Computed values

| crystal | symmetry | case | theory | remark | hole eff. mass (directional harmonic avg.) [m₀] |
|---|---|---|---|---|---|
| PbH3BrClF | Pnma | in the unit cell of SnH3BrClF | r2SCAN+rVV10 | - | 2.561 |
| F | C2/m | - | DFT-r2SCAN | doubtful | 3.900 |
| BaSr2AlO4F | I4/mcm | (110) plane strained biaxially by -2.4% | PBEsol+D3(BJ) | - | 1.737 |
| C10H18Br2N4Te2Sn | P-1 | - | r2SCAN+D3(BJ) | doubtful | 2.433 |